First-principles data

When the aqueous cleavage of the Si-O bond of Si(C(CH3)3)(OH)2-OSiH3 (a cluster model of a low-k film or a silane's monolayer) by H3PO4 (3 further explicit waters, etchant at 1 mol/L, associative path) is calculated with ωB97M-V/SMD//B3LYP-D4 (remark: this method missed its lab check; in ωB97M-V/SMD it lies below a neighboring minimum, so is no barrier from that side), the Gibbs energy of the second transition state relative to the separated reactants (H transfer, 25 °C) is 90.2 kJ/mol and the Gibbs energy of the third transition state relative to the separated reactants (H transfer, 25 °C) is 94.7 kJ/mol.
We ran ωB97M-V/SMD//B3LYP-D4 on the aqueous oxidation of the Si-Ge bond of Si(GeH3)2(OH)-GeH3 (a cluster model of SiGe) by H2O2 with HF (3 further explicit waters, etchant at 1 mol/L, its parts already together, multistep oxidation) (remark: this method missed its lab check; a structure keeps a stray imaginary mode) and found that its Gibbs energy of the second transition state relative to the separated reactants (Ge-O forms, Si-Ge breaks, O-O breaks and 4 H transfers, 25 °C) is 93.1 kJ/mol.